DFT results

[rSCAN] CsRbCaBr4 [I4mm]: cell volume per atom = 40.4 A^3/atom
[DFT-r2SCAN] Cu2AgAl3S6 [C2]: cell volume per atom = 19.2 A^3/atom
[DFT-PBEsol] ZnInGa [P4/nmm]: cell volume per atom = 19.2 A^3/atom
[TPSSh] KRb2YI6 [R-3]: cell volume per atom = 51.6 A^3/atom
[PET-MAD-S 1.6+D3(BJ) (machine-learned potential)] chalcopyrite CdGeAs2, at 2 GPa: cell volume per atom = 24.1 A^3/atom
[OFR2] PdNiAuIn [Pmmm], -2% biaxial strain in the (001) plane: cell volume per atom = 15.0 A^3/atom
[DFT-HSE06] ordered Ge0.25Si0.75 [I-42d], +1.5% uniaxial strain along [100]: cell volume per atom = 20.9 A^3/atom
[mBEEF] BaTa2O6 [P4/mmm]: cell volume per atom = 14.1 A^3/atom
[DFT-PBEsol] Ti3MoAl4 [C2/m]: cell volume per atom = 15.4 A^3/atom
[r²SCAN+D3(BJ)-ATM] SrSnSb2O8 [C2/m]: cell volume per atom = 14.9 A^3/atom
[SCAN+rVV10] Sc4N3 [Pm-3m]: cell volume per atom = 13.0 A^3/atom
[r²SCAN+D3(BJ)] Mo3SnS7Te [P3m1]: cell volume per atom = 19.8 A^3/atom